{"formula": "GaInO₄Zn", "sg": "No. 10", "case": "Al_Ga-Fᵢ pair, Ga and Zn ordered in rows, charge 0, spin 1/2, about C1 symmetry, nucleus: Zn with 5 O at 1.96 to 2.20 Å, 2.2 Å from the atom with the most spin", "xc": "PBEsol on HSE06 geometries", "remark": "the isotropic part lacks core polarization", "isotropic ⁶⁷Zn hyperfine coupling a [MHz]": -15.4, "axial ⁶⁷Zn hyperfine coupling b (A∥ = a + 2b) [MHz]": 2.30}
{"formula": "OZn", "case": "N_O-Hᵢ pair, charge +1, spin 1/2, about Cs symmetry, nucleus: Zn with 3 O at 1.89 to 1.91 Å, 1 H at 2.17 Å and 1 N at 2.30 Å, 2.3 Å from the atom with the most spin", "xc": "PBEsol on HSE06 geometries", "remark": "the isotropic part lacks core polarization", "isotropic ⁶⁷Zn hyperfine coupling a [MHz]": -20.4, "axial ⁶⁷Zn hyperfine coupling b (A∥ = a + 2b) [MHz]": 5.16}